Calculated properties

compound  space group  case  functional  remark  energy relative to the ferromagnetically initialized state [meV per Fe atom]
trigonal BaFeSbO$_{6}$  #149  antiferromagnetic order between adjacent (10$\bar{1}$1) planes  OFR2  doubtful: it includes the strain energy of another functional's geometry  -11.05
orthorhombic FeB  #62  antiferromagnetic order between adjacent (010) planes  LDA (VWN)  doubtful: it includes the strain energy of another functional's geometry  57.97
orthorhombic ScFeAl$_{2}$  #63  antiferromagnetic order between adjacent (100) planes  optPBE-vdW  doubtful: it includes the strain energy of another functional's geometry  0.41
cubic FeZn$_{6}$  #225  spin-unpolarized  MS-B86bl  doubtful: it includes the strain energy of another functional's geometry  183.0
monoclinic Fe$_{3}$Au$_{8}$  #12  spin-unpolarized  rVV10  doubtful: it includes the strain energy of another functional's geometry  1069
tetragonal Sr$_{2}$Fe$_{2}$OSe$_{2}$F$_{2}$  #139  spin-unpolarized  AM05+U  doubtful: it includes the strain energy of another functional's geometry  2069
tetragonal Sc$_{2}$FeZn$_{4}$Ge$_{2}$  #139  antiferromagnetic order between adjacent (001) planes  DFT-HSE06  doubtful: it includes the strain energy of another functional's geometry  -2.54
orthorhombic FeSnPb  #46  antiferromagnetic order between adjacent (110) planes  rMS-RPBEl  doubtful: it includes the strain energy of another functional's geometry  140.0
tetragonal Fe$_{2}$InSi  #123  spin-unpolarized  DFT (LDA)  doubtful: it includes the strain energy of another functional's geometry  3.61
Fe5Pb  P4/mmm  no spin  vdW-DF  doubtful: it includes the strain energy of another functional's geometry  562.9
monoclinic LiFeI$_{4}$  #10  spin-unpolarized  MS1  doubtful: it includes the strain energy of another functional's geometry  392.6
trigonal Cs$_{2}$FeF$_{6}$  #164  antiferromagnetic order between adjacent (10$\bar{1}$1) planes  DFT (LDA)  doubtful: it includes the strain energy of another functional's geometry  31.85
monoclinic Fe$_{4}$SiGe$_{3}$  #8  spin-unpolarized  DFT-r2SCAN  doubtful: it includes the strain energy of another functional's geometry  362.0